DFT results

r2SCAN+rVV10 gives CsK2SrCl5 in Immm, No. 71 an average electron effective mass of 0.48 m_e.